Calculated properties

Within GGA-PBEsol, KAu3Sn3 (Pmmn, orthorhombic) (r2SCAN structure, axes a < b < c) is found to have a ballistic conductance per unit area across the (001) plane of 0.398 ×10¹⁵ S/m², a ballistic conductance per unit area across the (100) plane of 0.393 ×10¹⁵ S/m², a ballistic conductance per unit area across the (010) plane of 0.309 ×10¹⁵ S/m², a ballistic conductance per unit area across the (110) plane of 0.376 ×10¹⁵ S/m², a ballistic conductance per unit area across the (101) plane of 0.389 ×10¹⁵ S/m² and a ballistic conductance per unit area across the (011) plane of 0.338 ×10¹⁵ S/m².
single zinc adatom on a suspended hexagonal SiO2 bilayer without defects (at the transition state for passing through) was studied in r2SCAN+rVV10, where its atom-to-midplane distance of the sheet equals 2.22 Å, its atoms-in-molecules (AIM) charge on Zn equals 0.13 e, its atomic moment of zinc by Hirshfeld analysis equals 0.00 Bohr magnetons, its net spin moment equals 0 Bohr magnetons, its minimum Zn–O separation equals 2.71 Å and its minimum Zn–Si separation equals 3.12 Å.
An In atom (bonded to 6 O; 3.64 Å from the defect) at interstitial H (charge -1; as H on metal; nearest metals Zn at 1.7 Å, In at 1.9 Å, Zn at 3.0 Å, Ga at 3.3 Å and Ga at 3.5 Å) in low-density non-crystalline InGaZnO4 (mass density 5.53 g/cm³) was studied in HSE06 on r2SCAN geometries (remark: such values missed their lab check, which had only other elements; a learned potential made the glass; usually not the lowest form at this charge), where its ¹¹⁵In NQCC (C_Q) equals 254 MHz.
Within r2SCAN+rVV10, the short-circuited Ru(0001)/Pca2_1-Hf0.5Zr0.5O2(111)/Ru(0001) heterostructure (6 cation planes thick, ordered alloy, hcp Ru strained to fit the film, abrupt single-domain model, polarization counted from cubic fluorite, with 1/2 H added for each outermost cation at its top interface, polarized toward the top interface, at the interface that the polarization points toward) (remark: not checked against measurements) is found to have a number of contacts from film Zr to electrode Ru, normalized by interface area of 15.5 per nm², a minimum Zr(film)–Ru(electrode) interatomic distance d_min of 2.99 Å, an average Zr(film)–Ru(electrode) contact distance of 3.41 Å, a number of contacts from film Hf to electrode Ru, normalized by interface area of 13.3 per nm², a minimum Hf(film)–Ru(electrode) interatomic distance d_min of 3.04 Å and an average Hf(film)–Ru(electrode) contact distance of 3.41 Å.
antipolar orthorhombic (Pbca) HfO2 with Mg on 3.12% of the cation sites and compensating vacancies on 1.56% of the O sites (clamped to the polar phase's (001) plane at -3% biaxial strain, in its own lowest orientation, one quasi-random Hf31MgO63 cell) was studied in r2SCAN+rVV10 (remark: not checked against measurements), where its calculated Eg (counting any defect levels) equals 4.3 eV.
an isolated pair of neutral Sc and Co atoms (lowest electronic state found, relative to the separate atoms) was studied in scalar-relativistic Hartree-Fock (remark: not checked against measurements), where its interaction energy ΔE_int at 1.1 Å equals 39.03 eV, its interaction energy ΔE_int at 1.2 Å equals 25.19 eV, its interaction energy ΔE_int at 1.3 Å equals 17.09 eV, its interaction energy ΔE_int at 1.4 Å equals 12.66 eV, its interaction energy ΔE_int at 1.5 Å equals 10.19 eV and its interaction energy ΔE_int at 1.6 Å equals 8.177 eV.
Within r²SCAN, Si substituting for Co at the Σ9 (221)[1-10] symmetric tilt grain boundary in fluorite CoSi2 (one antisite atom per 1.27 nm²) (remark: not checked against measurements) is found to have a ΔW_sep per antisite atom (Rice-Wang, negative for embrittlement), antisite atom in its lowest-energy site on either fracture surface of -1.21 eV, a ΔW_sep per area (antisite at its most stable site on either fracture surface) of -0.15 J/m² and a fracture-surface segregation energy of an antisite atom in CoSi2, from a bulk substitutional site to its most stable site on either fracture surface, negative if bound of -1.43 eV.
the gas-phase dissociation CoH(CO) → Co(CO) + H was studied in ωB97M-V//ωB97X-D3(BJ) (remark: not checked against measurements; spin-contaminated), where its BDE at 0 K equals 3.06 eV.
Within optB88-vdW//r2SCAN+rVV10, the reaction C3H4F3S* → C3H3F3 + S* + H* at a full inhibitor layer of CF3C2H4SH (bound by CF3C2H4SH + NH2* → C3H4SF3* + NH3; 3.4 per nm²) on amorphous Si3N4 surface with 4.3 NH2 nm⁻² and 4.3 NH nm⁻² (1.16 nm² cell) (remark: r2SCAN+rVV10 missed its lab check on layers' densities and losses; its edge-sharing tetrahedra may be unusually reactive; one patch of a glass that a learned potential made; the slab has a lower form) is found to have a kinetic barrier of 1.87 eV, a reaction energy ΔE, products in the adsorbed state of 1.01 eV, a reaction energy with products at infinite separation of 1.62 eV and an energy required to desorb the gaseous product of 0.60 eV.
Within r2SCAN with a full core hole, an O atom (neighbours Ga at 1.84 Å (which has 4 O), In at 2.10 Å (6 O), In at 2.17 Å (6 O); 2.51 Å from the defect) at an O vacancy (charge 0; the missing O was bonded to 1 In and 2 Ga; nearest metals Ga at 1.5 Å, In at 1.9 Å, Ga at 2.4 Å, Ga at 2.7 Å and Ga at 3.5 Å) in a-InGaO (In:Ga = 3:1) (1 eV broadening, energy scale calibrated to ZnO's measured peak) (remark: not checked against measurements; a learned potential made the glass) is found to have an O K-edge XAS peak cross-section (1st of 4 peaks) of 0.79 Mb, an O K-edge XAS intensity at the top of peak 2 of 4 (as a cross section) of 0.77 Mb, an O K-edge XANES peak cross-section (peak 3 of 4) of 0.86 Mb and a maximum cross-section of the 4th of 4 peaks in the O K-edge absorption spectrum of 0.44 Mb.
Within r2SCAN+rVV10//rev-vdW-DF2, ScI3 adsorbed on Al/Sc-terminated Al3Sc(111) (remark: the same calculation in rev-vdW-DF2 missed its lab check) is found to have an Ead (negative = bound) of -3.71 eV and a formation energy referenced to solid Sc and gas-phase HI and H2 of -8.03 eV.
*SiCl3N(CH3)2 → *N(CH3)2 + *SiCl3 on the Si-terminated (111) facet of C54-TiSi2 was studied in r2SCAN+rVV10//rev-vdW-DF2 (remark: not checked against measurements), where its energy of reaction with all species adsorbed separately equals -0.44 eV.
Within PBE0-D3(BJ) on r2SCAN+rVV10 geometries, the reaction B-N + H2 → B-H + H-N of one molecule with one B-N bond in amorphous BN with sp² bonding (at one 1.44 Å bond picked as typical, with the attacked B bonded to 3 N, and the leaving N to 3 B at angles of 110° and 119° to the bond) (remark: the glass is a bond-switching model) is found to have a calculated Eg (Γ point, unreacted cell without the molecule) of 4.03 eV, a calculated HOMO–LUMO gap of the reactant-complex cell at Γ of 4.04 eV, a calculated zone-centre energy gap of the cell at the reaction's saddle point of 4.02 eV and a calculated Γ–Γ gap of the periodic cell in the product configuration of 4.02 eV.
In5 cluster on Al(111) (unreacted with the surface) was studied in r2SCAN+rVV10 (remark: this method missed its lab check), where its energy of the heaped or upright form less the flat-lying form equals 0.42 eV.
Within BEEF-vdW on rescaled rev-vdW-DF2 geometries, Hf_Si in TaSi2(10-12) (Si-terminated, top-plane site) (remark: the same calculation in rev-vdW-DF2 missed its lab check on pure metals) is found to have a substitution energy E_sub (Hf on the Si site, elemental solid reference states) of 1.19 eV and a segregation energy ΔE_seg referenced to a like site 4.2 Å beneath the surface (negative values favour this site) of -0.44 eV.
The C-C pair (C_i–C_Si) in Si (charge 0, spin 1, about D2d symmetry, nucleus: Si with 4 Si at 2.35 Å, 5.49 Å from the atom with the most spin, mean of 8 alike) was studied in PBEsol on HSE06 geometries, where its integrated spin magnetization in the atom's Voronoi volume equals 0.014 electrons.
An ordered monolayer of the phosphonic acid C18H39O3P (R-PO(OH)2 → RPO3* + H2, R = octadecyl) on bare (100)-oriented copper surface (4.51 molecules per nm², 2 per cell) was studied in rev-vdW-DF2, where its number of gauche defects in the tails equals 0 per cell, its average number of bonds between adsorbate and surface, Nb equals 4 per molecule and its mean bond length between adsorbate O and surface Cu equals 1.98 Å.
COH(ads) → OH(ads) + C(ads) on Ru(10-15) was studied in harmonic transition-state theory on rev-vdW-DF2 (remark: this method missed its lab check on barriers), where its log10 k_fwd (s⁻¹) at 200 °C equals 8.6, its log10 k_fwd (s⁻¹) at 300 °C equals 9.3, its log10 k_fwd (s⁻¹) at 400 °C equals 9.8 and its log10 of the site-normalized backward rate constant in s⁻¹ at unit coverages, 300 °C equals 1.0.
ZrGe2 (Cmcm, orthorhombic) (r2SCAN structure, axes c < a < b) was studied in GGA-PBEsol, where its ρλ along the a axis at constant λ equals 19.9 ×10⁻¹⁶ Ω m², its (ρ₀λ)_b, constant mean free path equals 54.7 ×10⁻¹⁶ Ω m², its resistivity–mean free path product for transport along c, constant-λ approximation equals 19.1 ×10⁻¹⁶ Ω m² and its ratio λ/⟨σ⟩ of mean free path to direction-averaged conductivity (constant λ) equals 24.8 ×10⁻¹⁶ Ω m².
Within r2SCAN+rVV10, perovskite-type SrTiO3 in which calcium replaces 4 of the strontium atoms in 8 formula units (one quasi-random cell, (110) film clamped to the lattice of SrRuO3, space group P1, pseudocubic axes a ≤ b) (remark: not checked against measurements; functionals give different space groups; for one orientation of the dopants) is found to have a length of lattice vector a of 3.842 Å, a unit-cell edge length b of 3.913 Å, a lattice parameter c of 3.910 Å and a V/f.u. of 58.78 Å3.
the gas-phase reaction Li(OEt) → Li(OH) + C2H4 was studied in PBE0-D3(BJ) (remark: not checked against measurements), where its heat of reaction at 298 K (ΔH, negative if exothermic) equals 73.2 kJ/mol and its reaction entropy at 298 K and 1 bar equals 137 J/(mol K).
Within PBE0-D3(BJ)//ωB97X-D3(BJ), the gas-phase reaction MoCl5 + Si(O)(OSiH3)2 → Mo(OSiCl(OSiH3)2)Cl4 (second reactant: a molecular model of a silanone, which is an Si=O; surface modeled: silica) (remark: not checked against measurements) is found to have a heat of reaction ΔH at 298 K of -323.6 kJ/mol.
Within ωB97X-D3(BJ), gaseous LaCl2⁺ (singlet, cation of: lanthanum dichloride) is found to have a ZPVE of 0.055 eV.
AlMe3 adsorbed on hydroxylated β-Ga2O3(010), with 5.8 terminal OH and 5.8 bridging OH per nm² (coverage 0.73 per nm², intact) was studied in RPA@PBEsol//r2SCAN+rVV10 (remark: not checked against measurements; counts from the monomer, though the vapour can be largely dimers; at best metastable, as a reacted form is lower in r2SCAN+rVV10), where its energy of adsorption, negative when adsorption is favorable equals -1.26 eV.
oxygen vacancy (V_O) in the vicinity of the Al2O3/Al0.25Ga0.75N(0001) interface (1.1 Å into the amorphous Al2O3 from interface 1, the Ga face, (0001), of Al0.25Ga0.75N against Al2O3, at a site bonded to 2 Al + 1 Ga) was studied in r²SCAN (remark: one site in one model; shallow levels aren't counted; a lower structure may be missing), where its stable charge state at the VBM of Al0.25Ga0.75N equals 2 e and its lowest-energy charge state with the Fermi level at the Al0.25Ga0.75N CBM equals 0.00 e.
Within r2SCAN ΔSCF on r2SCAN+rVV10 geometries, a surface O atom (bonded to Si, and to Mo of the adsorbate; 0.4 Å below the adsorbate-free surface's top heavy atom) beside the adsorbed product of the step O-MoCl4* + H2S → O-MoCl3(SH)* + HCl (earlier: MoCl5 binds at O-H and loses Cl as HCl) on α-cristobalite SiO2(101) with 4.9 single silanols per nm² (coverage 0.61 per nm²) (remark: its lab check passed, but had no case like this; the product may have lower forms) is found to have an EB(O 1s) (adsorbate-free surface E_vac = 0, calibrated to one experimental line) of 538.22 eV, a ΔEB(O 1s) relative to the substrate line of 0.25 eV, an O 1s initial-state shift vs. the substrate line of 1.58 eV and a final-state contribution to the O 1s core-level shift relative to the substrate peak of -1.33 eV.
Within harmonic transition-state theory on rev-vdW-DF2, Mo(C6H6)(CO)3* → Mo(C6H6)(CO)2* + CO* on Mo(110) (remark: this method missed its lab check on barriers; it probably has a faster way to split) is found to have a log10 k_fwd (s⁻¹) at 200 °C of 8.3, a log10 k_fwd (s⁻¹) at 300 °C of 9.2, a log10 k_fwd (s⁻¹) at 400 °C of 9.8, a log10 of the site-normalized backward rate constant in s⁻¹ at unit coverages, 300 °C of 5.7 and a log₁₀ of the surface reaction probability per collision from the gas phase at 300 °C of 0.0.
Within r2SCAN+rVV10, CHF3 adsorbed on amorphous Al2O3 with 7.2 OH per nm² (coverage 0.90 per nm², intact) (remark: one small patch, and a learned potential made the glass; the surface is metastable, as it has a lower form) is found to have an adsorbate charge state from Bader charge analysis (net charge, electron gain negative) of -0.03 e and a vacuum energy level shift on adsorption of 0.03 eV.
Within B3LYP-D4/C-PCM, the second transition state in the aqueous cleavage of the Si-N bond of SiF3-N(SiH3)2 (a cluster model of silicon nitride) by water (helped by H2PO4⁻) (3 further explicit waters, etchant at 1 mol/L, associative path; at this point: Si-O forms) is found to have an interatomic distance r(Si-N) for the bond to the departing group of 1.747 Å, a magnitude of the imaginary frequency ν‡ of 55 cm-1, an internuclear distance of the nascent Si–O bond of 2.706 Å and a ∠(incoming group···central atom–leaving group) of 177 deg.
Within harmonic transition-state theory on RPBE//rev-vdW-DF2, the reaction HCN* → CN* + H* on Hf/N-terminated HfN(100) is found to have a log₁₀ of the surface reaction probability per collision from the gas phase at 300 °C of 0.0.
Within r2SCAN on HSE06 geometries, an Al substitutional in cubic diamond (C) (charge +1, spin 1, about C3v symmetry) (remark: such values missed their lab check; probably depends on the cell's size; not corrected for spin contamination) is found to have a ZFS parameter D (spin-spin only) of 889 MHz and a spin-spin ZFS parameter abs(ESS) of 0.00 MHz.
gaseous RuCl2Br2⁺ (doublet, cation of: dibromodichlororuthenium) was studied in ωB97X-D3(BJ), where its distance from central Ru to ligand Cl equals 2.113 Å, its distance from central Ru to ligand Br equals 2.251 Å, its angle subtended at Ru by two Br atoms equals 104 deg, its bond angle ∠(Br–Ru–Cl) equals 108 deg and its angle subtended at Ru by two Cl atoms equals 119 deg.